Task: estimate the r2SCAN with HSE06's shift result for AlZrMgOx glass (Al:Zr:Mg = 62:24:14) (remark: a learned potential made the glass).
Answer: calculated optical gap E_opt from Tauc extrapolation 5.52 eV and n (λ = 633 nm) 1.816